DFT results

Task: estimate the vdW-DF3-opt2 result for Sb3Te2 (R-3m).
Answer: volume per atom 31.4 Å^3/atom

Q: What does DFT-r2SCAN give for NbMn (Pm-3m)?
A: The volume per atom is 14.2 Å^3/atom.

Q: What does r2SCAN+rVV10 give for Y6MnBi2 (P-62m)?
A: The volume per atom is 28.9 Å^3/atom.

Task: estimate the DFT-HSE06 result for BaBe3O4 (P-62c).
Answer: volume per atom 10.7 Å^3/atom

Task: estimate the r2SCAN+rVV10 result for CdZnSi2As4 (I-4).
Answer: volume per atom 22.4 Å^3/atom

Q: What does HSEsol give for CaGe3Se4 (Pm)?
A: The volume per atom is 23.6 Å^3/atom.

Task: estimate the DFT-r2SCAN result for ZrNb3C4 (I4/mmm).
Answer: volume per atom 11.7 Å^3/atom

Task: estimate the r2SCAN+rVV10 result for SiAs4Se8 (F-43m).
Answer: volume per atom 25.0 Å^3/atom